Calculations on P replacing Mg in MgZnSe<sub>2</sub> (magnesium zinc selenide) [P-4m2, No. 115] (ordered alloy) with DD-RSH-CAM yield an emission width at 300 K (hole capture at charge 0) of 0.53 eV.